Computed values

* Ag2GeS3 (#36): r2SCAN+rVV10 frequency of the lowest Γ-point optical mode 23 cm^-1, maximum phonon frequency ω_max 444 cm^-1
* InSnBr3 (R3c): r2SCAN+rVV10 frequency of the lowest Γ-point optical mode 32 cm^-1, maximum zone-center phonon frequency with LO-TO splitting 179 cm^-1, average frequency ω_avg of the polar lattice vibrations 42 cm^-1
* GeI2 (R-3m): r2SCAN+D4 frequency of the lowest Γ-point optical mode 57 cm^-1, maximum zone-center phonon frequency with LO-TO splitting 186 cm^-1
* LaRu2GeSi (#107): DFT (r2SCAN) frequency of the lowest Γ-point optical mode 114 cm^-1, highest Γ-point phonon frequency without LO–TO splitting 386 cm^-1
* Sb2Se3 (#186): r2SCAN+rVV10 frequency of the lowest Γ-point optical mode -51 cm^-1, maximum zone-center phonon frequency with LO-TO splitting 246 cm^-1
* Tl2Se3Cl2 (#5): r2SCAN+rVV10 frequency of the lowest Γ-point optical mode 25 cm^-1, maximum zone-center phonon frequency with LO-TO splitting 256 cm^-1
* ThNBr (#129): r2SCAN+D4 frequency of the lowest Γ-point optical mode 76 cm^-1, maximum zone-center phonon frequency with LO-TO splitting 631 cm^-1, smallest principal static dielectric constant 10.76
* RbGeCl2F (#8): r2SCAN+rVV10 frequency of the lowest Γ-point optical mode 44 cm^-1, maximum zone-center phonon frequency with LO-TO splitting 554 cm^-1, average frequency ω_avg of the polar lattice vibrations 83 cm^-1
* TlSbS2 (C2/c): r2SCAN+rVV10 frequency of the lowest Γ-point optical mode 21 cm^-1, maximum zone-center phonon frequency with LO-TO splitting 339 cm^-1
* LuOAt (Pmmn): r2SCAN+D4 frequency of the lowest Γ-point optical mode 18 cm^-1, maximum zone-center phonon frequency with LO-TO splitting 526 cm^-1
* Na2CdSe2 (#156): r2SCAN+rVV10 frequency of the lowest Γ-point optical mode 70 cm^-1, maximum phonon frequency ω_max 265 cm^-1
* ordered Ga0.5Al0.5F3 (#12): r2SCAN+rVV10 frequency of the lowest Γ-point optical mode 94 cm^-1, maximum zone-center phonon frequency with LO-TO splitting 748 cm^-1